## monoclinic cupric molybdate (CuMoO4) (P21/c), temperature: 150
Boltzmann equation in r2SCAN+U results
remark: without scattering by spins
average lattice thermal conductivity at 150 K from the Boltzmann transport equation with r2SCAN+U: 1.70 W/m-K
κ_lat along the lowest-conductivity axis (T = 150 K, BTE, r²SCAN+U): 1.00 W/m-K
lattice thermal conductivity anisotropy κ_max/κ_min at 150 K (r2SCAN+U, BTE): 3.04